DFT results

ZrNb(PO4)3 in R3c | r²SCAN (remark: signs depend on the cell's orientation) | Pockels coefficient (r33) 2.71 pm/V | Pockels coefficient (r22) -0.94 pm/V | Pockels coefficient (r13) -0.51 pm/V | Pockels coefficient (r51) 0.08 pm/V
In2P2O7 in P21/c | HSE06 | electronic permittivity 2.99 | refractive index 1.73 | birefringence 0.011 | reflectance below the gap 0.071 | electronic polarisability 15.4 Å³ per formula unit
MgCd2ZnSe4 in I-4 | r2SCAN+rVV10 and r2SCAN | elastic constant (C16) -0.1 GPa
high-temperature clinopyroxene LiCrSi2O6 | r2SCAN+U | nearest neighbours (Si–O) 1.60 Å | nearest neighbours (Cr–O) 1.93 Å | nearest neighbours (Li–O) 2.04 Å
V4O5(AsO4)2 in P1 | HSE06 | electronic permittivity 4.71 | refractive index 2.17 | birefringence 0.179 | reflectance below the gap 0.136 | electronic polarisability 27.6 Å³ per formula unit
Cu4FeGe2S7 in C2 | r²SCAN | rms displacement at 298 K (Ge, a) 0.086 Å | rms displacement at 298 K (Ge, b) 0.087 Å | rms displacement at 298 K (Ge, c) 0.086 Å | rms displacement at 298 K (S, a) 0.091 Å | rms displacement at 298 K (S, b) 0.092 Å | rms displacement at 298 K (S, c) 0.093 Å
TlInS2 in R-3m | r²SCAN | strongest infrared line 170 cm-1 | strongest infrared line's intensity 1389 km/mol | total infrared intensity 2312 km/mol | highest polar longitudinal frequency 285 cm-1
O1-CoO2 | r2SCAN+U+rVV10 | vibrational free energy (50 K) 85 meV/atom | vibrational free energy (100 K) 84 meV/atom | vibrational free energy (200 K) 79 meV/atom | vibrational free energy (298 K) 69 meV/atom | vibrational free energy (600 K) 5 meV/atom | vibrational free energy (1000 K) -133 meV/atom